orthorhombic ordered ScSI0.5Br0.5 (Pmm2) | r²SCAN+rVV10 | mean electron mass 2.20 electron masses
triclinic NH4Li(NH3)4PNH2S3·NH3 (P-1) | r²SCAN+rVV10 | mean electron mass 0.70 electron masses
rhombohedral HfH2Te (R3m) | r²SCAN | mean electron mass 0.32 electron masses
monoclinic ScPb2KCl8 (P2/m) | r²SCAN+rVV10 | mean electron mass 1.30 electron masses
monoclinic ZnK2Br3Cl (P21/m) | r²SCAN+rVV10 | mean electron mass 0.42 electron masses
monoclinic Li3P11 (Cm) | r²SCAN | mean electron mass 0.67 electron masses
hexagonal Zn3TmP3 (P63/mmc) | r²SCAN | mean electron mass 0.47 electron masses
Cu6TaVSe8 (P-4m2) | r²SCAN | mean electron mass 1.70 electron masses
monoclinic TmRbP4O12 (P21/c) | r²SCAN | mean electron mass 0.53 electron masses
monoclinic Ca3B2S6 (C2/c) | r²SCAN | mean electron mass 1.80 electron masses
rhombohedral ordered Na0.5Li0.5CdCl3 (R3) | r²SCAN | mean electron mass 0.46 electron masses
orthorhombic Sn2SrO3 (Pcca) | r²SCAN+rVV10 | mean electron mass 0.98 electron masses